Computed values

PBEsol ΔSCF on r2SCAN+rVV10 geometries run on bare monoclinic HfO2(001), surface O atom (bonded to 2 Hf, and to B of the adsorbate; 0.2 Å above the adsorbate-free surface's top heavy atom) beside reacted B2H6 (split into BH2 (on Hf and O) and BH4 (on Hf)), coverage 0.95 per nm² (remark: its lab check passed, but had no case like this; the surface is metastable, as it has a lower form; other products may be lower) finished: O 1s BE (vs. E_vac of the adsorbate-free surface, one-point calibration to experiment) = 537.63 eV, ΔE_B(O 1s) relative to the substrate line = 1.45 eV